{"compound": "ordered Sn0.5Si0.5C", "space_group": "#156", "method": "r²SCAN", "volume [Å³ per atom]": 14.1}
{"compound": "ordered W0.5Mo0.5S2", "space_group": "#187", "method": "rev-vdW-DF2", "volume [Å³ per atom]": 18.0}
{"compound": "CoNi7Al8", "space_group": "#47", "system": "+1% (001) biaxial strain", "method": "EAM (force field)", "volume [Å³ per atom]": 11.5}
{"compound": "AuGaSeTe", "space_group": "#123", "method": "PBE+D4", "volume [Å³ per atom]": 22.0}
{"compound": "Ga6Al2NP7", "space_group": "#6", "system": "+0.8% (100) biaxial strain", "method": "MACE-MPA-0+D3(BJ) (machine-learned potential)", "volume [Å³ per atom]": 19.1}
{"compound": "ordered InP0.2As0.8", "space_group": "#119", "method": "LAK", "volume [Å³ per atom]": 29.3}
{"compound": "Pb2SnTiO6", "space_group": "#225", "method": "r²SCAN", "volume [Å³ per atom]": 12.8}
{"compound": "BiPSe4", "space_group": "#63", "method": "r²SCAN", "volume [Å³ per atom]": 31.2}
{"compound": "CoNi6Cu", "space_group": "#123", "system": "+0.8% [001] uniaxial strain", "method": "GGA-PBEsol", "volume [Å³ per atom]": 10.5}
{"compound": "Ti3Pt2CuAl6", "space_group": "#44", "system": "+2% (010) biaxial strain", "method": "DFT-LDA", "volume [Å³ per atom]": 14.8}
{"compound": "Sn2PbZrO6", "space_group": "#225", "method": "GGA-PBEsol", "volume [Å³ per atom]": 14.5}
{"compound": "SnCdSe2", "space_group": "R-3m", "method": "GGA-PBE", "volume [Å³ per atom]": 25.8}